First-principles data

a D03 Fe$_3$Ge(110) slab (8.0-Å-thick slab) was studied in DFT (r2SCAN), where its average nearest-neighbour interatomic distance equals 2.469 angstrom, its slab thickness d between the centres of the outermost atoms equals 6.619 angstrom and its shortest nearest-neighbor distance equals 2.426 angstrom.
Within HSE12s, ZrCrCN in #160 (remark: not the ground state) is found to have a net magnetic moment μ of 0.73 Bohr magnetons per atom.
The (101) surface of Ti3Ru2 in P4/mmm (11.9 Å film) was studied in hybrid DFT (HSE06), where its calculated band-gap energy equals 0.00 eV.
Within vdW-DF2, a neutral O-site vacancy (3-fold site) in magnesium titanium oxide (MgTi$_4$O$_8$) in #119 (calculated in a cell of 26 atoms) (remark: doubtful: the average over energy may be far from the value at the Fermi level itself, and can even change the other way) is found to have a density of states within about 0.4 eV of the Fermi energy of 0.430 states/eV per atom.
Within DFT-PBEsol, RbYIn2I6 in R3 (remark: doubtful) is found to have an electron band mass of 1.77 m₀.
Within DFT-PBEsol, P substituting for S (next to 2 Cr, 1 Ga and 1 Ti) in Ti2Cr2GaS8 in Imm2 (1 in 16) is found to have a density of states within about 0.4 eV of the Fermi energy of 0.313 states/eV per atom, an electron spin polarization in an energy window around E$_F$ of -17.50 %, a M$_{tot}$ per cell of 11.23 Bohr magnetons and a max. atomic spin moment m$_s$ of 2.465 Bohr magnetons.
A neutral La-site vacancy (9-fold site) in La$_8$SiSb$_5$ in #82 (calculated in a cell of 28 atoms) was studied in DFT-PBEsol, where its density of states within about 0.4 eV of the Fermi energy equals 0.788 states/eV per atom.
Within hybrid DFT (HSE06), Se substituting for Te in PdTeI in #131 (1-in-8 replacement) (remark: doubtful: the cells may differ in a second way, such as a distortion that only some of them made, so their differences needn't come from the stated change) is found to have a density of states within about 0.4 eV of the Fermi energy of 0.168 states/eV per atom.
a L21 SnRu$_2$Mn(110) slab (8.7-Å-thick slab) was studied in PBEsol+DMFT (remark: not the ground state), where its largest local d moment surviving at long times in the paramagnet equals 3.788 Bohr magnetons and its largest instantaneous d-shell magnetic moment equals 3.915 Bohr magnetons.
Within hybrid DFT (HSE06), AgRaPoF in #129 is found to have a calculated band-gap energy of 1.30 eV.
A (100) film of SrAu5Zn (about 11 Å thick) was studied in DFT-PBEsol, where its lattice constant a equals 5.283 angstrom, its b equals 7.107 angstrom, its average nearest-neighbour interatomic distance equals 2.767 angstrom and its vertical height h between the lowest and highest atoms equals 9.666 angstrom.
The (11-20) surface of Ti2NbMoC4 in R-3m (6.1 Å film) was studied in DFT (LDA) (remark: doubtful: it includes the strain energy of another functional's geometry), where its surface formation energy equals 3.71 J/m2.
Within hybrid DFT (HSE06), the (11-20) surface of NaGeP in P63mc (5.4 Å film) is found to have an electron affinity of 2.74 eV.
Within HSE03, a (010) slab of zirconium vanadium sulfide (ZrVS$_4$) in #7 (12.0-Å-thick slab) is found to have a net magnetic moment μ of 0.17 Bohr magnetons per atom.
Cd substituting for Au in Ba$_2$AuZn$_3$ intermetallic in #69 (1-in-4 replacement) was studied in hybrid DFT (HSE06), where its density of states within about 0.4 eV of the Fermi energy equals 0.632 states/eV per atom.
Within rev-vdW-DF2, vanadium substituting for Ta (site 2 of 2) in W$_3$Ta$_2$S$_8$Se$_2$ in #1 (1-in-4 replacement) (remark: doubtful: it includes the strain energy of another functional's geometry) is found to have a substitutional energy of 0.58 eV.